Simulation summary

compound, space group, system, method, remark, result
Pt-Ag compound PtAg3, -, "(010) slab, approximately 8 Å thick, {110} in cubic notation, with cadmium replacing the outermost silver", r2SCAN meta-GGA, -, DOS within ~0.2 eV of E_F 0.413 states/eV per atom
Sr2GeO4, P21/c, "In substituting for Sr (8-fold site), 1 in 8", DFT (PBEsol), doubtful, ΔE_sub 5.25 eV
UO3, P212121, "(100) surface, 5.2 Å film", PBEsol+U, -, E_vac − E_VBM 7.63 eV
La-Au-Al compound La2Au2Al, "P4/mbm, no. 127", "(100)-oriented surface, 11.8 Å slab", r2SCAN meta-GGA, -, WF 2.55 eV
ordered In0.125Al0.875P0.25As0.75, "Pm, no. 6", "Cd_Al (site 6 of 7), on 1 of 14 sublattice sites", r2SCAN meta-GGA, "doubtful: the moment doesn't fit the electron count, so bands are partly filled on this k-mesh", calculated width of the largest electronic gap close to E_F 1.387 eV; calculated E_LUMO − E_HOMO 0.000 eV
NaMnO4 (sodium manganese oxide), "P21/c, no. 14", "neutral V_Mn, 24-atom simulation cell, with respect to the elemental phases", r2SCAN meta-GGA, -, ΔE_f 6.55 eV
Pt-Cu-Al compound Pt3Cu2Al10, "I4/mmm, no. 139", "neutral H_i, calculated in a cell of 30 atoms", optB88-vdW, -, DOS within ~0.4 eV of E_F 0.337 states/eV per atom
NbNiSi2, P4/nmm, "(100) surface, 7.1 Å film", HSE06 hybrid DFT, doubtful: it includes the strain energy of another functional's geometry, surface energy γ 2.56 J/m2
Ir-Co-Ni-Al compound Ir2CoNiAl4, "P4/mmm, no. 123", "Fe_Ni, on 1 of 4 sublattice sites", r2SCAN meta-GGA, -, DOS within ~0.4 eV of E_F 0.267 states/eV per atom; spin polarization around the Fermi energy 30.26 %; M_tot per cell 3.607 Bohr magnetons; largest on-site spin moment 1.021 Bohr magnetons
Ba-La-Rh compound Ba2LaRh, "P4/nmm, no. 129", "Y_Ba (13-fold site), on 1 of 16 sublattice sites", r2SCAN meta-GGA, -, calculated E_LUMO − E_HOMO 0.000 eV
Cu2HgSiS2Se2(110) surface, "Fmm2, no. 42", 13.9 Å slab, PBEsol+D3(BJ), doubtful: it includes the strain energy of another functional's geometry, surface energy γ 0.92 J/m2
Zr7P4 (zirconium phosphide), "P-1, no. 2", "Se_P (site 4 of 4), on 1 of 16 sublattice sites", WC, -, DOS within ~0.4 eV of E_F 0.678 states/eV per atom
Pt-Cu compound Pt3Cu, "R-3m, no. 166", "(11-20)-oriented surface, 8.2 Å slab", r2SCAN meta-GGA, -, WF 5.16 eV
HfNi3Ge2 (hafnium nickel germanide), "P63/mmc, no. 194", "neutral Hf_Ni (14-fold site), 36-atom simulation cell, with respect to the elemental phases", HSE06 hybrid DFT, doubtful: it includes the strain energy of another functional's geometry, ΔE_f 0.64 eV
NbVI6 (niobium vanadium iodide), "P-31m, no. 162", "neutral Nb_I, calculated in a cell of 24 atoms", r2SCAN+rVV10, -, calculated width of the largest electronic gap close to E_F 0.311 eV; calculated E_LUMO − E_HOMO 0.311 eV
NaYP2O7, "P21, no. 4", "Sb_P (site 1 of 2), on 1 of 8 sublattice sites", vdW-DF-cx, doubtful: it includes the strain energy of another functional's geometry, ΔE_sub 5.33 eV
MgLaNS, Pmc21, -, B1WC, -, calculated VBM–CBM gap 0.92 eV
Mg-Pd-In compound Mg2Pd4In3, "P-3m1, no. 164", "Ni_Pd (14-fold site), on 1 of 16 sublattice sites", DFT (PBEsol), -, ΔE_sub 0.86 eV
pyrochlore Y2V2O7, -, "Sc_V, on 1 of 8 sublattice sites", HSE06 hybrid DFT, -, DOS within ~0.4 eV of E_F 0.003 states/eV per atom; M_tot per cell 6 Bohr magnetons; largest on-site spin moment 0.882 Bohr magnetons
InBiS2 (indium bismuth sulfide), -, "(100) slab, film thickness ~12 Å, plane indexed on the ordered lattice, Se replacing the outermost S atoms", HISS+SOC, -, DOS within ~0.2 eV of E_F 0.165 states/eV per atom
Sc6Ge2PTe3(010) surface, "C2/m, no. 12", 11.8 Å slab, r2SCAN meta-GGA, -, mean NN distance 2.719 Å; height difference between the highest and lowest nuclei in the film 10.34 Å; shortest interatomic distance d_min 2.558 Å
ordered Hf2Sn0.5Ge0.5, "P4/mcc, no. 124", -, HSE06 hybrid DFT, -, calculated VBM–CBM gap 0.00 eV
HfPdSi (hafnium palladium silicide), "P31m, no. 157", "neutral Pd_Si (next to 3 Hf and 6 Pd), calculated in a cell of 27 atoms", r2SCAN+rVV10+SOC, "doubtful: the average over energy may be far from the value at the Fermi level itself, and can even change the other way", DOS within ~0.4 eV of E_F 0.409 states/eV per atom
Pt-Ag compound Pt4Ag, "C2/m, no. 12", -, EAM (force field), -, second-order elastic constant C44 43.86 GPa; isotropic Poisson ratio (VRH) 0.381; polycrystalline longitudinal elastic wave velocity v_l 3.846 km/s; v_t (polycrystal) 1.687 km/s; θ_D^el 228.8 K
W4MoO12, I4/mmm, "neutral O interstitial, 34-atom cell", r2SCAN meta-GGA, -, DOS within ~0.4 eV of E_F 0.308 states/eV per atom; spin polarization around the Fermi energy -12.18 %; largest on-site spin moment 1.166 Bohr magnetons
Cs2Ni3S4, Fmmm, "neutral S-on-Ni antisite (site 2 of 2), 36-atom cell", DFT (PBEsol), -, calculated width of the largest electronic gap close to E_F 0.775 eV; calculated E_LUMO − E_HOMO 0.775 eV
Ta4Nb3N7, P-6m2, -, N12, -, second-order elastic constant C33 850.6 GPa; second-order elastic constant C44 245.4 GPa; isotropic Poisson ratio (VRH) 0.203
CrAlSe3 (chromium aluminum selenide), "Cmc21, no. 36", -, MVS, -, magnetic moment 0.60 Bohr magnetons per atom
ZrPt2S6 (zirconium platinum sulfide), "C2/m, no. 12", -, SevenNet-l3i5+D3(BJ) (machine-learned potential), -, lowest optical phonon frequency at Γ (imaginary shown as negative) 30.86 cm⁻¹
ordered In0.8Ga0.2P(100) surface, "I-4, no. 82", 18.3 Å slab, HSE06 hybrid DFT, -, E_vac − E_VBM 4.91 eV
La2SeSTe4, Amm2, "sheet, 2 layers", rVV10, doubtful, cleavage energy 0.54 J/m2
Hf2SnS6 (hafnium tin sulfide), "P-31m, no. 162", "two-dimensional structure, 1 monolayer", HSE06+D3, -, calculated minimum direct band gap 2.189 eV; hole effective mass (harmonic mean over directions) 0.328 m₀